We ran DFT (r2SCAN) on Ta substituting for Hf (8-fold site) in hexagonal CuHf5Pb3 (P63/mcm) (doped with 5% tantalum) and found that its cell length a is 8.647 Å, its c-axis length is 5.835 Å, its average distance from the dopant site to its 8 nearest neighbors is 2.994 Å and its ΔV_atom/V_atom is -0.665 %.

When the B2 IrSc(1 1 0) surface (Pm-3m) (thickness t = 13.5 Å) is calculated with rVV10 (remark: doubtful: it includes the strain energy of another functional's geometry), the γ_surf is 1.95 J m-2.

When H substituting for O in cubic CaO3Si perovskite (1/24 substitution) is calculated with PBEsol+D3(BJ), the net spin magnetic moment per cell is 0.959 μ_B and the maximum local spin moment is 0.176 μ_B.

We ran DFT (r2SCAN) on tetragonal CuNiPd (I4mm) and found that its magnetic moment per atom is 0.28 Bohr magnetons per atom.